DFT results

At the r2SCAN level, SrAgTeF (space group #129) shows a volume of 22.8 Å³/atom.
According to r2SCAN, Dy₂Cu₂Ge₃ (space group #63) has a volume of 18.0 Å³/atom.
At the r2SCAN+rVV10 level, Ca₅AsS₄ (space group #87) shows a volume of 23.6 Å³/atom.
According to r2SCAN+rVV10, LiCdIn₃As₄ (space group #115) has a volume of 25.6 Å³/atom.
According to HSE06+D3, PdSnSe₄ (space group #13) has a volume of 22.1 Å³/atom.
At the r2SCAN level, Ti₄NbC₃N₂ (space group #12) shows a volume of 10.1 Å³/atom.
At the r2SCAN level, Cs₂TiSnW₂O₈(AsO₄)₂ (space group #1) shows a volume of 18.6 Å³/atom.
According to r2SCAN, MnNi₈ (space group #139) has a volume of 10.8 Å³/atom.